Calculated properties

formula & space group & measured & method & result \\
\hline
rhombohedral Li3Be2Si2 & R-3m & - & r2SCAN & ρ 1.68 g/cm^3; crystal binding energy relative to isolated atoms 3.20 eV per atom; density of states at the Fermi level 0.202 per eV per atom \\
wurtzite magnesium telluride & - & density = 3.85 g/cm³ (wurtzite); MgTe (phase not stated): cohesive energy = 132 kcal/mol (four-coordinate structure) & r²SCAN+rVV10 & ρ 3.77 g/cm^3; signed distance to the hull of all other phases (positive above) -493 meV per atom; crystal binding energy relative to isolated atoms 3.19 eV per atom \\
tetragonal SrZrN2 & P4/mmm & - & r2SCAN & ρ 5.08 g/cm^3; signed distance to the hull of all other phases (positive above) 620 meV per atom; crystal binding energy relative to isolated atoms 5.21 eV per atom; density of states at the Fermi level 0.44 per eV per atom \\
tetragonal ThPoO4 & I41/a & - & r2SCAN & ρ 9.83 g/cm^3; crystal binding energy relative to isolated atoms 5.83 eV per atom \\
moschelite (mercury(I) iodide) & I4/mmm & density = 7.7 g/cm³ (tetragonal, X-ray density) & rev-vdW-DF2 & ρ 7.62 g/cm^3 \\
tetragonal Na2PtH3 & P42/mmc & - & PBEsol & ρ 5.45 g/cm^3; density of states at the Fermi level 0.10 per eV per atom \\
orthorhombic YCdTlPb & Pmmm & - & r2SCAN & ρ 9.81 g/cm^3; signed distance to the hull of all other phases (positive above) 11 meV per atom; crystal binding energy relative to isolated atoms 2.89 eV per atom; density of states at the Fermi level 0.42 per eV per atom \\
tetragonal La2ThO4Te & P4/mmm & - & r2SCAN & ρ 7.53 g/cm^3; signed distance to the hull of all other phases (positive above) 14 meV per atom; crystal binding energy relative to isolated atoms 7.05 eV per atom \\
hexagonal CsSnCl3 (cesium trichlorostannate) & P63/mmc & CsSnCl3 (monoclinic, P21/c): density = 3.45 g/cm³ (single crystal, directly measured density) & r²SCAN+rVV10 & ρ 3.58 g/cm^3; signed distance to the hull of all other phases (positive above) 83 meV per atom; crystal binding energy relative to isolated atoms 3.28 eV per atom \\
Ti2NbC3 & P63/mmc & - & r2SCAN & ρ 5.92 g/cm^3; crystal binding energy relative to isolated atoms 7.29 eV per atom; density of states at the Fermi level 0.389 per eV per atom \\
tetragonal LiPd2H2 & I4/mmm & - & r2SCAN & ρ 7.57 g/cm^3; signed distance to the hull of all other phases (positive above) 38 meV per atom; density of states at the Fermi level 0.17 per eV per atom \\
tetragonal TiSiS4 & I-4 & - & r²SCAN+D4 & ρ 2.40 g/cm^3; signed distance to the hull of all other phases (positive above) 153 meV per atom \\
trigonal ScRh2B2 & P31 & - & r2SCAN & ρ 7.70 g/cm^3; signed distance to the hull of all other phases (positive above) 65 meV per atom; crystal binding energy relative to isolated atoms 6.17 eV per atom; density of states at the Fermi level 0.51 per eV per atom \\
orthorhombic KMgAlF6 & Imma & - & r²SCAN+rVV10 & ρ 2.82 g/cm^3; signed distance to the hull of all other phases (positive above) 15 meV per atom; crystal binding energy relative to isolated atoms 5.05 eV per atom \\
trigonal CaBr2 (calcium dibromide) & P-3m1 & CaBr2 (Pnnm): density = 3.4 g/cm³ (298 K), cohesive energy = 3.76 eV per atom (heats of formation) & r²SCAN+rVV10 & ρ 3.44 g/cm^3; signed distance to the hull of all other phases (positive above) -857 meV per atom; crystal binding energy relative to isolated atoms 4.02 eV per atom \\
orthorhombic Na2PdS2 & Cmc21 & - & r²SCAN+rVV10 & ρ 3.67 g/cm^3; signed distance to the hull of all other phases (positive above) -21 meV per atom; crystal binding energy relative to isolated atoms 3.56 eV per atom \\
orthorhombic ScSbS3 & Pnma & - & r2SCAN & ρ 3.92 g/cm^3; signed distance to the hull of all other phases (positive above) 48 meV per atom; crystal binding energy relative to isolated atoms 4.29 eV per atom \\
Y3RhP & Cmcm & - & r2SCAN & ρ 5.33 g/cm^3; signed distance to the hull of all other phases (positive above) 149 meV per atom; crystal binding energy relative to isolated atoms 5.24 eV per atom; density of states at the Fermi level 0.87 per eV per atom \\
KBr4Cl & Cmcm & - & r²SCAN+rVV10 & ρ 3.00 g/cm^3; crystal binding energy relative to isolated atoms 2.04 eV per atom \\
rhombohedral NaVO3 (sodium trioxovanadate(V)) & R3c & NaVO3 (β, metamunirite, Pnma): density = 2.877 g/cm³ (synthetic, specific gravity) & LDA & ρ 3.99 g/cm^3 \\
orthorhombic NO2Cl (nitryl chloride) & Pmmn & - & optB86b-vdW & ρ 1.82 g/cm^3; signed distance to the hull of all other phases (positive above) 39 meV per atom \\
orthorhombic LiAuS & Cmcm & - & vdW-DF-cx & ρ 6.82 g/cm^3; signed distance to the hull of all other phases (positive above) 70 meV per atom \\
monoclinic NaGeSbO5 & C2/c & - & r2SCAN & ρ 5.00 g/cm^3; signed distance to the hull of all other phases (positive above) -18 meV per atom; crystal binding energy relative to isolated atoms 4.53 eV per atom \\
hexagonal HfMo2 & P63/mmc & HfMo2 (phase not stated): density = 11.5 g/cm³ (approximate) & r2SCAN & ρ 11.41 g/cm^3; signed distance to the hull of all other phases (positive above) 24 meV per atom; crystal binding energy relative to isolated atoms 6.02 eV per atom; density of states at the Fermi level 0.52 per eV per atom \\
orthorhombic Sc3CoC4 & Immm & - & r2SCAN & ρ 4.55 g/cm^3; signed distance to the hull of all other phases (positive above) -50 meV per atom; crystal binding energy relative to isolated atoms 6.44 eV per atom; density of states at the Fermi level 0.35 per eV per atom \\
rhombohedral CdGaAsS & R3m & - & r2SCAN & ρ 5.02 g/cm^3; signed distance to the hull of all other phases (positive above) 12 meV per atom; crystal binding energy relative to isolated atoms 3.05 eV per atom \\
hexagonal Zr6CoAl2 & P-62m & density = 6.08 g/cm³ (β1-K2UF6 type, X-ray density, X-ray powder diffraction) & PBEsol & ρ 6.24 g/cm^3; density of states at the Fermi level 1.23 per eV per atom \\
cubic BiPdI & P213 & - & r2SCAN & ρ 8.89 g/cm^3; signed distance to the hull of all other phases (positive above) 247 meV per atom; crystal binding energy relative to isolated atoms 2.69 eV per atom; density of states at the Fermi level 0.59 per eV per atom \\
MgRhIr2 & Imm2 & - & r2SCAN & ρ 14.87 g/cm^3; signed distance to the hull of all other phases (positive above) -10 meV per atom; crystal binding energy relative to isolated atoms 5.64 eV per atom; density of states at the Fermi level 0.47 per eV per atom \\
monoclinic LiSbS2 & Cc & - & r2SCAN & ρ 3.65 g/cm^3; crystal binding energy relative to isolated atoms 3.26 eV per atom \\
monoclinic NaAuH3 & C2/m & - & r2SCAN & ρ 6.45 g/cm^3; signed distance to the hull of all other phases (positive above) 55 meV per atom; crystal binding energy relative to isolated atoms 2.43 eV per atom \\
rhombohedral In2TeBr & R-3m & - & r²SCAN+rVV10 & ρ 5.74 g/cm^3; signed distance to the hull of all other phases (positive above) 140 meV per atom; crystal binding energy relative to isolated atoms 2.77 eV per atom; density of states at the Fermi level 0.47 per eV per atom \\